Calculated properties

[optB88-vdW on rev-vdW-DF2 geometries] bare α-Al2O3(0001), ordered monolayer of the carboxylic acid C13H26O2 (R-COOH → RCOO* + H*, R = dodecyl, H* on a surface anion) (remark: not checked against measurements; a small difference, which magnifies errors): incremental reaction energy per added molecule (2.56 → 3.41 nm⁻², negative if exothermic) = -4.0 eV
[r²SCAN molecular dynamics] α-quartz SiO2(0001) (9.7 geminal silanols per nm²) with 9.7 OH per nm² replaced by F, one impact of a neutral 25 eV Ar atom, normal-incidence trajectory, lateral offset 1.19 Å from F (1.3 Å above top) and 1.39 Å from Si (at top), T = 0 K, depths from the top host atom (positive into the slab) (remark: one trajectory, not a mean): ΔE_pot(t = 282.9 fs) = 8.32 eV
[HSE] α-GeSe (space group #62), point defect Sr_Ge: shortest Sr–Se separation, defect charge 0 = 3.01 Å, off-centre displacement of the Sr atom at charge 0 = 0.54 Å
[binary-encounter-Bethe (BEB) theory on G0W0 levels//ωB97X-D3(BJ)] gaseous S(OH)(OEt), name: ethoxo(hydroxo)sulfur (remark: not checked against measurements): 70 eV total electron ionisation (EI) cross-section = 12.9 Å², 100 eV total electron ionisation (EI) cross-section = 12.8 Å², 200 eV total electron ionisation (EI) cross-section = 10.4 Å², 500 eV total electron ionisation (EI) cross-section = 6.18 Å², 1000 eV total electron ionisation (EI) cross-section = 3.77 Å²
[HISS] beta-Si3N4, Hf_Si-Vac_N, on N bonded to 3 Si at 1.73 Å on average, magnetization 0 μB per cell at charge +1 and 1 μB per cell at charge 0: mass-weighted structural difference ΔQ = (Σ mi ΔR_i²)^½ between charge states +1 and 0 = 2.26 amu^½ Å, ΔR_max between charge states +1 and 0 = 0.15 Å
[r²SCAN] amorphous gallium-zinc oxide (1:2 Ga:Zn), Zn atom (bonded to 4 O; 3.95 Å from the defect) at an O vacancy (charge 0; the missing O was bonded to 3 Ga; nearest metals Ga at 1.4 Å, Ga at 1.7 Å, Ga at 2.4 Å, Zn at 3.4 Å and Zn at 3.7 Å) (remark: not checked against measurements; a learned potential made the glass; includes a lasting rearrangement of the glass; with the core hole its sign may differ): initial-state chemical shift of the Zn 1s binding energy from its mean in the defect-free film = 0.11 eV, initial-state zinc 1s core-electron binding energy minus that of the same atom without the defect = -0.07 eV
[r²SCAN] C-type Y2O3, point defect Al_Y, on Y bonded to 6 O at 2.28 Å on average, magnetization 0 μB per cell at charge 0 and 1 μB per cell at charge -1 (remark: the carrier changes its orbital on the way; from an extrapolated curve; such barriers missed their lab check, and real ones can be far lower): classical e⁻ capture barrier (CCD curve crossing, q_initial = 0) = 0.20 eV, Marcus barrier for electron capture in charge state 0 = 0.21 eV
[harmonic transition-state theory on rev-vdW-DF2] SiH2Cl2* dissociation to SiH2Cl* + Cl* on the Ru/Si termination of CsCl-type RuSi(110), O-precovered at 12.3 nm⁻², 0.97 nm² of surface per periodic cell (remark: this method missed its lab check on clean surfaces' barriers; the layer has a lower arrangement that the search missed; the surface itself rearranges; the layer rearranges into a higher form than its reference, and a lower one may exist; the search may have missed a lower arrangement of the layer; may include a further rebuilding of the surface; only an estimate, as no saddle converged): log10 of the reactive sticking coefficient at 300 °C, neglecting site blocking by the layer = -18.2
[optB88-vdW on rev-vdW-DF2 geometries] bare Ru(0001) surface, ordered monolayer of the phosphonic acid C6H6F9O3P (R-PO(OH)2 → RPO3H* + ½ H2, R = 1H,1H,2H,2H-perfluorohexyl), 1-molecule cell, 2.65 molecules/nm² (remark: not checked against measurements; noisy by about 0.05 eV): work function of the unfunctionalized surface = 5.33 eV
[DD-RSH-CAM] wurtzite CdS, point defect Sr_Cd (remark: this charge state isn't settled): shortest Sr–S separation, defect charge 0 = 2.76 Å, off-centre displacement of the Sr atom at charge 0 = 0.11 Å
[transition-state theory with Eckart tunneling on ωB97M-V//ωB97X-D3(BJ)] gas-phase oxidative addition Ir(acac)(cod) + CH4 → IrH(acac)(CH3)(cod), acac: acetylacetonate, cod: 1,5-cyclooctadiene (remark: this method missed its lab check on rates; may be far slower at low pressure): common logarithm of the high-pressure limiting rate coefficient in cm³ molecule⁻¹ s⁻¹ at 100 °C = -31.0, common logarithm of the high-pressure limiting rate coefficient in cm³ molecule⁻¹ s⁻¹ at 200 °C = -27.2, common logarithm of the high-pressure limiting rate coefficient in cm³ molecule⁻¹ s⁻¹ at 300 °C = -24.6, common logarithm of the high-pressure limiting rate coefficient in cm³ molecule⁻¹ s⁻¹ at 400 °C = -22.8
[B3LYP-D4/C-PCM] third intermediate in the aqueous cleavage of the Si-Si bond of SiF3-SiF3 (a cluster model of silicon) by OH⁻, 3 further explicit waters, etchant at 1 mol/L, associative path; at this point: with the bond broken and a new group on the center: r(Si–Si_leaving) = 5.453 Å
[LAK on r²SCAN geometries] amorphous indium gallium zinc oxide with an atomic ratio of In:Ga:Zn = 4:1:1, In atom (bonded to 6 O; 3.28 Å from the defect) at interstitial H (charge +1; as a hydroxyl; nearest metals In at 2.5 Å, In at 2.5 Å, In at 2.8 Å, In at 3.0 Å and In at 3.3 Å) (remark: such values missed their lab check, which had only other elements; a learned potential made the glass): indium-115 quadrupolar coupling C_Q = -239 MHz
[RPBE on r²SCAN geometries] ZrSi2 (space group Cmcm), Pd migration by the vacancy mechanism, on Si's site, paired with a vacancy of Si, axes c < a < b (remark: the same calculation in r2SCAN missed its lab check): Ea for diffusion at constant cv = 1.49 eV
[TASK] interstitial hydrogen near the interfaces of SiO2 with the two polar faces of GaN, 1.6 Å into the amorphous SiO2 from interface 1, the Ga face, (0001), of GaN against SiO2, bonded to 1 O at charge +1, bonded to 1 Ga at charge -1 (remark: one site in one model; the same calculation in HSE06 missed its lab check): (+1/-1) charge transition level above the VBM of GaN = 1.77 eV
[PBEsol ΔSCF on HSE06 geometries] film of HfO2 on SiO2-covered Si(001), O atom (bonded to 3 Hf at 1.99 to 2.68 Å; 2.5 Å from the defect's centre; 3.3 Å into the amorphous HfO2 from the SiO2/HfO2 interface nearest the channel's upper face) at an O vacancy (charge 0; 1.6 Å into the amorphous HfO2 from the SiO2/HfO2 interface nearest the channel's upper face) in a stack (remark: atoms' shifts narrowly missed their lab check; one small model of the interface; atoms move off their sites; the defect has rebonded away from its first site; a final state kept from drawing electrons into an empty level; without the defect, a final state kept from drawing electrons into an empty level): XPS binding-energy shift of O 1s from the same atom's defect-free value = -0.76 eV, O 1s chemical shift due to initial-state effects, relative to the same atom in the defect-free system = -0.68 eV, O 1s ΔBE, final-state part (with defect minus without, same atom) = -0.08 eV
[r²SCAN ΔSCF on r²SCAN+rVV10 geometries] pristine (010) facet of β-phase Ga2O3, surface Ga atom (bonded to H and 3 O; level with the adsorbate-free surface's top heavy atom) beside reacted SiH(NMe2)3 (split into C4H12N2Si (on Ga and O), H (on Ga) and C2H6N (on Ga)), adsorption density 0.73 nm⁻² (remark: its lab check passed, but had no case like this; the surface is metastable, as it has a lower form; other products may be lower): EB(Ga 2p3/2) − EB(substrate Ga 2p3/2) = -0.94 eV, initial-state component of the Ga 2p3/2 binding energy shift with respect to the substrate line = -0.72 eV, final-state contribution to the Ga 2p3/2 core-level shift relative to the substrate peak = -0.22 eV
[DD-PBE0 on HSE06 geometries] rutile GeO2 (space group P42/mnm), Ni on Ge's site, charge -1, spin 1/2, about D2h symmetry, nucleus: Ni with 6 O at 1.88 to 2.00 Å, part of the defect and with the most spin (remark: transition-metal guests' couplings missed their lab check; much of the isotropic part may be the PAW potential's error; the orbital term is left out, and may be large): Fermi contact term for ⁶¹Ni = 56.2 MHz
[PBE0-D3(BJ)//ωB97X-D3(BJ)] gas-phase dissociative ionization e⁻ + AsMe2(tBu) → AsMe(tBu) + CH3⁺ + 2 e⁻ (remark: not checked against measurements): thermochemical onset at 0 K = 12.69 eV
[RPBE + harmonic transition-state theory on rescaled r²SCAN geometries and vibrations] Ti2N (space group #136), interstitial Cl (Cl_i) diffusion, ground state Cl_N with the N atom pushed out, slow direction lying in (001) (remark: not checked against measurements; the lowest interstitial has a host atom off its site, which may take a high barrier to reach; in the undisturbed crystal it would dissolve less, bind to vacancies more strongly and perhaps move faster; one saddle of the network is mostly a move of host atoms, with an assumed prefactor; reaching this path from the most stable site may cost more): log₁₀ D (D in m²/s) at 100 °C = -40.6, log₁₀ D (D in m²/s) at 400 °C = -25.7, log₁₀ D (D in m²/s) at 800 °C = -18.7, activation energy for diffusion from the Arrhenius slope at 400 °C = 2.49 eV, log10 of the diffusion pre-exponential factor D0 (m²/s) at 400 °C = -7.0
[r²SCAN] GaN (space group #186), Zn substituting for Ga at a c-type threading screw dislocation (TSD), b = [0001], line direction [0001], lowest-energy core found, one defect every 10.4 Å along the line (remark: this method missed its lab check in Si): binding energy to the dislocation (positive = attractive) at a Fermi level 1.02 eV above the VBM = 1.39 eV, binding energy to the dislocation (positive = attractive) at a Fermi level 2.25 eV above the VBM = 0.70 eV
[HSE] wurtzite AlN, point defect Fe_Al, charge -1, spin 2, about Cs symmetry, nucleus: Al with 4 N at 1.84 to 1.91 Å, 3.09 Å from the atom with the most spin: ²⁷Al quadrupolar coupling constant = -4.44 MHz, quadrupolar asymmetry parameter ηQ = 0.59, site spin magnetisation (Voronoi-cell integration) = 0.005 electrons, PAW-sphere s spin population of the atom = 0.001 electrons, p-orbital spin population in the atom's PAW sphere = 0.002 electrons, d-projected spin magnetization within the atom's PAW sphere = 0.001 electrons
[r²SCAN] Cu2O (space group Pn-3m), Pb on Cu's site (remark: this charge state isn't settled): shortest Pb–O separation, defect charge 0 = 2.40 Å, off-centre displacement of the Pb atom at charge 0 = 0.02 Å
[r²SCAN+rVV10//rev-vdW-DF2] Al(CH3CH(CH2)CH3)(CH3O)* → Al(CH3O)* + CH3CH(CH2)CH3* on the Al-terminated D0_23-ZrAl3(110) surface (remark: the same calculation in rev-vdW-DF2 missed its lab check): activation barrier relative to the adsorbed reactant = 0.93 eV
[harmonic transition-state theory on optB88-vdW//rev-vdW-DF2] the reaction Rh(CH2CHCH2)(CO)2* + H* → Rh(CO)2* + CH3CHCH2* on Si-terminated MnP-type RhSi(011) (axes b < a < c) precovered with 12.6 H per nm², 1.58 nm² cell (remark: the same calculation in rev-vdW-DF2 missed its lab check on clean surfaces' barriers; the layer rearranges into a higher form than its reference, and a lower one may exist; the barrier may be too low, as DFT didn't follow the whole path; DFT didn't follow the whole path; may be too fast, as any rise to the separated fragments isn't counted): log10 k_fwd (s⁻¹ per site, unit coverages) at 200 °C = 2.5, log10 k_fwd (s⁻¹ per site, unit coverages) at 300 °C = 4.4, log10 k_fwd (s⁻¹ per site, unit coverages) at 400 °C = 5.8
[B3LYP-D4/C-PCM] second intermediate in the aqueous cleavage of the Si-Si bond of SiH3-SiH3 (a cluster model of silicon) by F⁻, 1 further explicit water, etchant at 1 mol/L, associative path; at this point: with the bond broken and a new group on the center: r(Si–Si_leaving) = 3.638 Å, Si–F distance to the incoming group = 1.655 Å, entering group–reaction centre–leaving group bond angle = 168 degrees
[BEEF-vdW on rev-vdW-DF2 geometries] bare (110) surface of NiAl, ordered monolayer of the phosphonic acid C6H7O3P (R-PO(OH)2 → RPO3* + H2, R = phenyl), 2-molecule cell, 4.33 molecules/nm² (remark: this kind of calculation missed its lab check; such changes were mostly too negative): change in work function after coating (Δφ) = -2.05 eV
[HSE] ordered Hf0.5Zr0.5O2 (space group #7), N_O-Sc_Hf, polar orthorhombic phase, Hf and Zr in alternate (001) planes, charge +3, spin 1/2, on the O site with 2 Hf and 1 Zr at a mean 2.11 Å, about C1 symmetry, nucleus: Zr with 7 O at 2.09 to 2.31 Å, 3.06 Å from the atom with the most spin (remark: the isotropic part is numerically unsure by about 3 MHz; the isotropic part lacks core polarization): ⁹¹Zr isotropic hyperfine coupling constant = -19.0 MHz
[r²SCAN + T-matrix and Boltzmann transport] zincblende GeSi (space group F-43m), Er-for-Ge substitution, ordered structure, charge state +1, off-center Er, free-carrier scattering neglected, defect concentration 1 × 10²⁰ cm⁻³ (remark: this method missed its lab check on dopants that give free carriers; the real, disordered material conducts heat much less well; sensitive to a small gap between the defect's levels): average phonon-defect scattering rate at 0.5 THz due to the mass difference only = 0.017 ns⁻¹, average phonon-defect scattering rate at 1 THz due to the mass difference only = 0.35 ns⁻¹, average phonon-defect scattering rate at 1.5 THz due to the mass difference only = 2.9 ns⁻¹, average phonon-defect scattering rate at 2 THz due to the mass difference only = 29 ns⁻¹, average phonon-defect scattering rate at 3 THz due to the mass difference only = 56 ns⁻¹, average phonon-defect scattering rate at 4 THz due to the mass difference only = 33 ns⁻¹
[one-shot HSE06 on r²SCAN+rVV10 orbitals and geometries] slab model of the monoclinic ZrO2 (001) surface (P21/c, free-standing, 6 cation layers), 2×1 cell, bare, 1 Ta on Zr sites and 1 N on O sites per 54 Å² cell, dopants in the outermost cation layer (remark: the same calculation in r2SCAN+rVV10 missed its lab check): dopant segregation energy referenced to the mid-film site, negative when segregation is favored = -0.697 eV per Ta
[HSE] baddeleyite (ZrO2), point defect C_i, net magnetization 1 μB (q = +1), 0 μB (q = 0) (remark: one charge is never the lowest (negative U); such barriers missed their lab check, and real ones can be far lower): classical e⁻ capture barrier (CCD curve crossing, q_initial = +1) = 0.02 eV, Marcus barrier for electron capture in charge state +1 = 0.02 eV
[r²SCAN] V at an Zr site in a-ZrB2, site-averaged (remark: not checked against measurements; a learned potential made the glass; sites were chosen for an easy hop of the host's atom): energy barrier for hopping into an adjacent Zr vacancy = 1.40 eV